Simulation summary

Tl2ZrCl4Br2 (C2/m, #12), iodine substituting for bromine (I_Br), sublattice concentration 1/8 / hybrid DFT (HSE06) / calculated widest band gap in the vicinity of the Fermi level: 3.836 eV / calculated E_LUMO − E_HOMO: 3.836 eV
Ga4Se3S (P-6m2), neutral Se vacancy (site 3 of 3), 48-atom cell / DFT (LDA) / calculated widest band gap in the vicinity of the Fermi level: 0.476 eV / calculated E_LUMO − E_HOMO: 0.476 eV
SnSb2Te4 (R-3m, #166), yttrium substituting for antimony (Y_Sb), sublattice concentration 1/8 / hybrid DFT (HSE06) / calculated widest band gap in the vicinity of the Fermi level: 0.875 eV / calculated E_LUMO − E_HOMO: 0.875 eV
zincblende beryllium sulphide (F-43m, #216), carbon substituting for beryllium (C_Be), sublattice concentration 1/27 / DFT-PBEsol (remark: doubtful) / calculated widest band gap in the vicinity of the Fermi level: 1.049 eV; vs observed: undoped BeS (F-43m): band gap 5.5 eV